Computed values

Q: What does HSE06 ΔSCF on r2SCAN geometries give for an O atom (neighbours Ga at 1.87 Å (which has 4 O), In at 2.10 Å (5 O), In at 2.21 Å (6 O); 2.52 Å from the defect) at an O vacancy with one H 2.8 Å away (charge -1; as H on metal; the missing O was bonded to 2 In, 1 Ga and 1 Zn; the metals nearest to the vacant site are In at 1.5 Å, In at 2.1 Å, Zn at 2.2 Å, Ga at 2.2 Å and Ga at 3.4 Å) in amorphous In-Ga-Zn-O (In:Ga:Zn = 3:1:2) (remark: not checked against measurements; a learned potential made the glass; metals trap two of the electrons, and in HSE06 such forms are almost never as stable as charge +1; without the cell's charged background, about 0.2 eV higher per unit of positive charge)?
A: The ΔBE(O 1s) relative to the O mean in the defect-free film is 0.52 eV.

Q: What does B3LYP-D4/C-PCM give for the transition state in the aqueous cleavage of the Ge-H bond of GeH3-H by F⁻ with NH4⁺ (3 further explicit waters, etchant at 1 mol/L, its parts already together, direct path with no adduct; at this point: Ge-F forms, Ge-H breaks and H transfer)?
A: The d(Ge–H) for the bond to the leaving group is 1.965 Å, the magnitude of the unstable-mode frequency is 704 cm-1, the incipient Ge–F bond length is 1.937 Å and the ∠(incoming group···central atom–leaving group) is 178 deg.